formula; system; functional; remark; result
chlorine substituting for silicon at the B20 CoSi(001)–O-terminated α-quartz SiO2(0001) coincidence interface; one solute atom per 1.54 nm², matched at 8:7 surface cells, rotated by 0°, SiO2 strained by 2.9% and 1.8%; r2SCAN meta-GGA; "not checked against measurements; an idealized interface, with no sites tried inside the SiO2; the partner has distorted; the host has moments that may be an artifact; the interface was relaxed in a higher electronic state; the solute relaxes over 1 Å off that site"; energy change on moving the solute from a substitutional site in bulk CoSi to the most stable segregation site -5.07 eV
Co substituting for Si at the coincidence interface of B20 CoSi(001) with TiN(001); substituting for Si 3.3 Å from the interface plane, one antisite atom per 0.77 nm², matched at 4:9 surface cells, rotated by 0°, TiN strained by -2.4% and -2.4%; r2SCAN meta-GGA; "not checked against measurements; an idealized interface, with no sites tried inside the TiN; the host has moments that may be an artifact; the interface was relaxed in a higher electronic state"; E_seg vs. substitutional solute in bulk CoSi (E_seg < 0: segregation favored) -0.60 eV
B substituting for Si at the coincidence interface of B20 CoSi(001) with Ta-terminated WC-type TaN(0001); substituting for Si 1.0 Å from the interface plane, one solute atom per 1.54 nm², matched at 8:21 surface cells, rotated by 0°, TaN strained by -0.5% and -1.5%; r2SCAN meta-GGA; "not checked against measurements; an idealized interface, with no sites tried inside the TaN; the host has moments that may be an artifact; the interface was relaxed in a higher electronic state"; E_seg vs. substitutional solute in bulk CoSi (E_seg < 0: segregation favored) -0.70 eV